Formula; Symmetry; Method; Result
Cs3ScF6; P21/c; r2SCAN meta-GGA; "mean Bader atomic volume of cesium 36.2 Å3; mean Bader atomic volume of scandium 8.1 Å3; mean Bader atomic volume of fluorine 17.4 Å3"
AuPtBa4; C2/c; r²SCAN+rVV10; "mean Bader atomic volume of barium 46.0 Å3; mean Bader atomic volume of platinum 43.9 Å3; mean Bader atomic volume of gold 46.8 Å3"
Ag5Ni2Y4; P2/m; r2SCAN meta-GGA; "mean Bader atomic volume of yttrium 16.1 Å3; mean Bader atomic volume of nickel 19.2 Å3; mean Bader atomic volume of silver 25.9 Å3"
C18H14Cl2N2Pd; C2/c; r²SCAN+rVV10; "mean Bader atomic volume of nitrogen 11.6 Å3; mean Bader atomic volume of hydrogen 6.2 Å3; mean Bader atomic volume of palladium 18.3 Å3; mean Bader atomic volume of carbon 10.8 Å3; mean Bader atomic volume of chlorine 31.2 Å3"
K2PdTe3O12; R-3m; r2SCAN meta-GGA; "mean Bader atomic volume of potassium 22.3 Å3; mean Bader atomic volume of palladium 10.9 Å3; mean Bader atomic volume of tellurium 8.5 Å3; mean Bader atomic volume of oxygen 14.5 Å3"
Ga2Cu2ScCa; P-3m1; r2SCAN meta-GGA; "mean Bader atomic volume of calcium 14.8 Å3; mean Bader atomic volume of scandium 11.0 Å3; mean Bader atomic volume of copper 20.0 Å3; mean Bader atomic volume of gallium 22.6 Å3"
YPSe2S2; P-1; r²SCAN+rVV10; "mean Bader atomic volume of yttrium 15.1 Å3; mean Bader atomic volume of phosphorus 12.1 Å3; mean Bader atomic volume of selenium 32.7 Å3; mean Bader atomic volume of sulfur 31.0 Å3"
V2Pt3S8; Pbam; r2SCAN meta-GGA; "mean Bader atomic volume of platinum 18.0 Å3; mean Bader atomic volume of vanadium 8.6 Å3; mean Bader atomic volume of sulfur 22.4 Å3"
C15 LaMg2; Fd-3m; r2SCAN meta-GGA; "mean Bader atomic volume of lanthanum 31.8 Å3; mean Bader atomic volume of magnesium 26.6 Å3"
VAgBaTe3; P21/m; r²SCAN+rVV10; "mean Bader atomic volume of silver 20.3 Å3; mean Bader atomic volume of barium 27.7 Å3; mean Bader atomic volume of vanadium 12.8 Å3; mean Bader atomic volume of tellurium 37.6 Å3"
AuF2; I4/mcm; r2SCAN meta-GGA; "mean Bader atomic volume of gold 19.2 Å3; mean Bader atomic volume of fluorine 12.9 Å3"
Zr2Li6O7; C2/c; r2SCAN meta-GGA; "mean Bader atomic volume of lithium 3.2 Å3; mean Bader atomic volume of zirconium 9.9 Å3; mean Bader atomic volume of oxygen 16.6 Å3"
PaBa3Na2S6; C2/m; r²SCAN+rVV10; "mean Bader atomic volume of sodium 10.0 Å3; mean Bader atomic volume of barium 26.9 Å3; mean Bader atomic volume of protactinium 20.9 Å3; mean Bader atomic volume of sulfur 35.5 Å3"
Pt3Rh4Ru2; C2/m; r2SCAN meta-GGA; "mean Bader atomic volume of ruthenium 13.0 Å3; mean Bader atomic volume of rhodium 13.7 Å3; mean Bader atomic volume of platinum 15.7 Å3"
ScTlGeSe3; P21/m; r²SCAN+rVV10; "mean Bader atomic volume of thallium 30.2 Å3; mean Bader atomic volume of scandium 10.7 Å3; mean Bader atomic volume of germanium 18.4 Å3; mean Bader atomic volume of selenium 32.6 Å3"
Cu2Bi3Sb3O14; C2/m; r²SCAN+U; "mean Bader atomic volume of bismuth 17.1 Å3; mean Bader atomic volume of copper 10.0 Å3; mean Bader atomic volume of antimony 8.9 Å3; mean Bader atomic volume of oxygen 13.0 Å3"
Y13Gd3O24; P1; r2SCAN meta-GGA; "mean Bader atomic volume of gadolinium 15.2 Å3; mean Bader atomic volume of yttrium 13.0 Å3; mean Bader atomic volume of oxygen 16.2 Å3"
OsAgF6; R-3; r2SCAN meta-GGA; "mean Bader atomic volume of silver 19.7 Å3; mean Bader atomic volume of osmium 10.5 Å3; mean Bader atomic volume of fluorine 15.1 Å3"
Mo4Nb3Ta4; C2/m; r2SCAN meta-GGA; "mean Bader atomic volume of tantalum 16.9 Å3; mean Bader atomic volume of niobium 15.8 Å3; mean Bader atomic volume of molybdenum 18.2 Å3"
PuLiNaCl5; C2/c; r²SCAN+U; "mean Bader atomic volume of sodium 10.8 Å3; mean Bader atomic volume of lithium 3.6 Å3; mean Bader atomic volume of plutonium 20.6 Å3; mean Bader atomic volume of chlorine 36.5 Å3"
Pt3RhTi4; Pm; r2SCAN meta-GGA; "mean Bader atomic volume of titanium 9.7 Å3; mean Bader atomic volume of rhodium 20.2 Å3; mean Bader atomic volume of platinum 22.6 Å3"
RhTl3O3; P21/m; r²SCAN+rVV10; "mean Bader atomic volume of thallium 26.1 Å3; mean Bader atomic volume of rhodium 12.2 Å3; mean Bader atomic volume of oxygen 11.2 Å3"
Mo4Nb3Ti4; C2/m; r2SCAN meta-GGA; "mean Bader atomic volume of titanium 11.6 Å3; mean Bader atomic volume of niobium 17.3 Å3; mean Bader atomic volume of molybdenum 20.9 Å3"
La4AuGe; Pnma; r2SCAN meta-GGA; "mean Bader atomic volume of lanthanum 27.6 Å3; mean Bader atomic volume of gold 36.9 Å3; mean Bader atomic volume of germanium 34.8 Å3"